DFT results

At the PBEsol level, the (100) face of SrAg<sub>4</sub> (space group I4/mmm, #139) (6.4 Å film) shows a surface energy γ of 0.8 J m⁻².
At the LDA level, the (11-20) surface of RuIr3 (space group R-3m) (5.4 Å film) (remark: doubtful: it includes the strain energy of another functional's geometry) shows a surface energy γ of 4.0 J m⁻².
According to mBEEF, the (101) face of PtTe (space group P4<sub>2</sub>/mmc, #131) (13.6 Å film) (remark: doubtful: it includes the strain energy of another functional's geometry) has a surface energy γ of 0.6 J m⁻².
According to HSE06, the (101) face of Ta<sub>4</sub>Pt<sub>5</sub>Zn (space group P4/mmm, #123) (11.1 Å film) (remark: doubtful: it includes the strain energy of another functional's geometry) has a surface energy γ of 2.7 J m⁻².
At the PBEsol level, the (110) face of RbLiZnO<sub>2</sub> (space group C2/m, #12) (12.7 Å film) shows a surface energy γ of 0.8 J m⁻².
At the HSE06 level, the (11-20) face of CuAlSe<sub>2</sub> (space group R3m, #160) (5.9 Å film) (remark: doubtful: it includes the strain energy of another functional's geometry) shows a surface energy γ of 0.3 J m⁻².
According to PBEsol, the (001) surface of tolovkite (IrSbS) (space group P213) (12.1 Å film) has a surface energy γ of 1.3 J m⁻².
At the HSE06 level, the (10-11) surface of RhPt (space group R-3m) (7.0 Å film) (remark: doubtful: it includes the strain energy of another functional's geometry) shows a surface energy γ of 2.2 J m⁻².
According to PBEsol, the (101) face of Mg<sub>2</sub>Sn<sub>5</sub> (space group P4/mbm, #127) (7.7 Å film) has a surface energy γ of 0.6 J m⁻².
According to PBEsol, the (100) face of BaRuRhP<sub>2</sub> (space group I-4m2, #119) (4.0 Å film) has a surface energy γ of 1.5 J m⁻².
According to HSE06, the (100) face of SrCuNiP<sub>2</sub> (space group I-4m2, #119) (10.0 Å film) (remark: doubtful: it includes the strain energy of another functional's geometry) has a surface energy γ of 1.0 J m⁻².
According to PET-OMat-S (machine-learned potential), the (101) face of Ti<sub>5</sub>Te<sub>4</sub> (space group I4/m, #87) (6.9 Å film) has a surface energy γ of 1.0 J m⁻².
At the HSE12s level, the (110) face of Co<sub>5</sub>CuGa<sub>4</sub> (space group P4/mmm, #123) (6.0 Å film) (remark: doubtful: it includes the strain energy of another functional's geometry) shows a surface energy γ of 0.3 J m⁻².
According to HSE06, the (100) face of Ba<sub>2</sub>Y<sub>2</sub>Bi<sub>2</sub>S (space group I4/mmm, #139) (12.9 Å film) (remark: doubtful: it includes the strain energy of another functional's geometry) has a surface energy γ of 0.5 J m⁻².
According to optB88-vdW, the (11-20) face of TiNbMo (space group P3m1, #156) (11.2 Å film) (remark: doubtful: it includes the strain energy of another functional's geometry) has a surface energy γ of 2.4 J m⁻².
At the MS0 level, the (100) face of ZrAsS (space group Immm, #71) (8.9 Å film) (remark: doubtful: it includes the strain energy of another functional's geometry) shows a surface energy γ of 1.2 J m⁻².
According to CHGNet 0.3.0 (machine-learned potential), the (10-10) face of ScMoO<sub>2</sub> (space group R-3m, #166) (3.5 Å film) has a surface energy γ of 1.0 J m⁻².
According to PET-OMat-S (machine-learned potential), the (001) face of YVO<sub>3</sub> (space group Pnma, #62) (10.4 Å film) has a surface energy γ of 1.4 J m⁻².
At the r2SCAN-L level, the (110) face of Mg<sub>5</sub>Zn (space group P4/mmm, #123) (4.5 Å film) (remark: doubtful: it includes the strain energy of another functional's geometry) shows a surface energy γ of 0.8 J m⁻².
According to LDA, the (110) face of Zr<sub>2</sub>Ni<sub>2</sub>GaSb (space group I-42d, #122) (4.2 Å film) (remark: doubtful: it includes the strain energy of another functional's geometry) has a surface energy γ of 2.0 J m⁻².
At the r2SCAN+SOC level, the (11-20) face of La<sub>5</sub>NS<sub>4</sub> (space group R-3m, #166) (4.0 Å film) (remark: doubtful: it includes the strain energy of another functional's geometry) shows a surface energy γ of 1.0 J m⁻².
At the SevenNet-l3i5 (machine-learned potential) level, the (0001) face of Pt<sub>2</sub>Te (space group P6<sub>3</sub>/mmc, #194) (13.0 Å film) shows a surface energy γ of 1.8 J m⁻².
At the MACE-MPA-0 (machine-learned potential) level, the (100) surface of LaIr2Ge2 (space group P4/nmm) (4.3 Å film) shows a surface energy γ of 1.2 J m⁻².
At the HSE06 level, the (010) face of TaMoSi (space group Ima2, #46) (6.0 Å film) (remark: doubtful: it includes the strain energy of another functional's geometry) shows a surface energy γ of 3.2 J m⁻².
According to HISS, the (11-20) face of TiIr<sub>2</sub>RhAl<sub>4</sub> (space group R-3m, #166) (8.5 Å film) (remark: not the ground state; doubtful: it includes the strain energy of another functional's geometry) has a surface energy γ of 1.9 J m⁻².
At the HSE12s+SOC level, the (11-20) face of ordered Rb<sub>0.5</sub>Na<sub>0.5</sub>HgBr<sub>3</sub> (space group R-3, #148) (14.2 Å film) (remark: doubtful: it includes the strain energy of another functional's geometry) shows a surface energy γ of 0.0 J m⁻².
At the PET-OMat-S (machine-learned potential) level, the (110) face of FeCoSb<sub>4</sub> (space group P2/m, #10) (5.6 Å film) shows a surface energy γ of 0.5 J m⁻².
At the r2SCAN+D3(BJ) level, the (001) face of Ti<sub>5</sub>In<sub>6</sub> (space group Immm, #71) (13.2 Å film) shows a surface energy γ of 1.7 J m⁻².
At the PBEsol level, the (010) face of Rb<sub>2</sub>AuCuTe<sub>2</sub> (space group C2/m, #12) (8.1 Å film) shows a surface energy γ of 0.3 J m⁻².
According to PBEsol, the (110) surface of RuIrO4 (space group I41md) (11.2 Å film) has a surface energy γ of 2.0 J m⁻².
According to HSE06, the (010) face of SbGaS<sub>2</sub>Te (space group Cc, #9) (18.6 Å film) (remark: doubtful: it includes the strain energy of another functional's geometry) has a surface energy γ of 0.0 J m⁻².
According to MS-B86bl, the (101) face of Ti<sub>5</sub>CuAl<sub>4</sub> (space group P4/mmm, #123) (11.1 Å film) (remark: doubtful: it includes the strain energy of another functional's geometry) has a surface energy γ of 2.2 J m⁻².